Mg6Cu16Si7-type Hf₆Ni₁₆Ge₇ was studied in r2SCAN, where its net magnetization equals 0.00 μB/atom.

ZrMo₂O₈ in P-31c was studied in r2SCAN+D4, where its net magnetization equals 0.00 μB/atom.